Calculated properties

Task: estimate the r2SCAN+DMFT at 600 K with a fixed double counting, paramagnetic result for orthorhombic Mo3CrRh11Pt in Amm2, orthorhombic (double counting: fixed, bands: r2scan, kelvin: 600).
Answer: charge gap of the paramagnetic DMFT solution 0.0 eV, DMFT mass enhancement 1/Z 1.39, maximum single-axis long-lived local moment of the paramagnetic phase from DMFT 1.33 Bohr magnetons and largest DMFT instantaneous on-site magnetic moment (z component) 2.51 Bohr magnetons

Q: What does r2SCAN+DMFT at 600 K with a fixed double counting, paramagnetic give for cubic ordered Ta0.125Nb0.875Mn2Sn in F-43m, cubic?
A: The charge gap of the paramagnetic DMFT solution is 0.0 eV, the largest DMFT instantaneous on-site magnetic moment (z component) is 2.53 Bohr magnetons and the maximum single-axis long-lived local moment of the paramagnetic phase from DMFT is 1.64 Bohr magnetons.

Task: estimate the PBEsol+DMFT at 600 K with a fixed double counting, paramagnetic result for orthorhombic Co2Ni in Cmcm, orthorhombic (double counting: fixed, bands: pbesol, kelvin: 600).
Answer: charge gap of the paramagnetic DMFT solution 0.0 eV, DMFT mass enhancement 1/Z 2.21, γ per formula unit (DMFT) 56.6 mJ/(mol K²), maximum single-axis long-lived local moment of the paramagnetic phase from DMFT 0.87 Bohr magnetons and largest DMFT instantaneous on-site magnetic moment (z component) 1.64 Bohr magnetons

Q: What does PBEsol+DMFT at 600 K with a fixed double counting, paramagnetic give for Mn5Si3-type Nb5Si3?
A: The charge gap of the paramagnetic DMFT solution is 0.0 eV, the DMFT mass enhancement 1/Z is 1.12, the γ per formula unit (DMFT) is 11.1 mJ/(mol K²), the largest DMFT instantaneous on-site magnetic moment (z component) is 1.74 Bohr magnetons and the maximum single-axis long-lived local moment of the paramagnetic phase from DMFT is 0.12 Bohr magnetons.
Measurements on Nb5Si3 (I4/mcm) find a band gap of 0 eV (metallic, no gap).

Q: What does r2SCAN+DMFT at 600 K with a fixed double counting, paramagnetic give for orthorhombic ordered MnNiGe0.5Si0.5 in Pmc21, orthorhombic (double counting: fixed, kelvin: 600)?
A: The charge gap of the paramagnetic DMFT solution is 0.0 eV, the maximum single-axis long-lived local moment of the paramagnetic phase from DMFT is 2.90 Bohr magnetons and the largest DMFT instantaneous on-site magnetic moment (z component) is 3.21 Bohr magnetons.

Q: What does r2SCAN+DMFT at 600 K with a fixed double counting, paramagnetic give for Zr2Cr3Ni in Cmcm (double counting: fixed, bands: r2scan, kelvin: 600)?
A: The charge gap of the paramagnetic DMFT solution is 0.0 eV, the DMFT mass enhancement 1/Z is 1.44, the γ per formula unit (DMFT) is 21.5 mJ/(mol K²), the maximum single-axis long-lived local moment of the paramagnetic phase from DMFT is 0.65 Bohr magnetons and the largest DMFT instantaneous on-site magnetic moment (z component) is 2.19 Bohr magnetons.

Task: estimate the PBEsol+DMFT at 600 K with a fixed double counting, paramagnetic result for cubic Co6NiPt in Fm-3m, cubic (double counting: fixed, bands: pbesol, kelvin: 600).
Answer: charge gap of the paramagnetic DMFT solution 0.0 eV, DMFT mass enhancement 1/Z 2.50, γ per formula unit (DMFT) 143.0 mJ/(mol K²), maximum single-axis long-lived local moment of the paramagnetic phase from DMFT 0.90 Bohr magnetons and largest DMFT instantaneous on-site magnetic moment (z component) 1.67 Bohr magnetons

Q: What does r2SCAN+DMFT at 600 K with a fixed double counting, paramagnetic give for cubic Ti4Mn in P213, cubic (double counting: fixed, bands: r2scan, kelvin: 600)?
A: The charge gap of the paramagnetic DMFT solution is 0.0 eV, the DMFT mass enhancement 1/Z is 1.29, the γ per formula unit (DMFT) is 25.9 mJ/(mol K²), the maximum single-axis long-lived local moment of the paramagnetic phase from DMFT is 0.65 Bohr magnetons and the largest DMFT instantaneous on-site magnetic moment (z component) is 2.16 Bohr magnetons.